DFT results

p(2×2)-O/Ir(111) (0.25 ML, fcc hollow), surface Ir atom (bonded to H and 9 Ir, and to B of the adsorbate; 1.1 Å below the adsorbate-free surface's top heavy atom; one of 2 alike) beside reacted BH3 (split into B (on Ir and O), 2 × H (on Ir) and OH (with O from the slab, with no bond to the surface)), coverage 0.98 per nm²
functional: RPBE ΔSCF on r²SCAN+rVV10 geometries
remark: its lab check passed, but had no case like this; other products may be lower
iridium 4f7/2 electron binding energy below the Fermi level after calibration against a single experimental peak: 60.67 eV
ΔEB(Ir 4f7/2) relative to the substrate line: -0.14 eV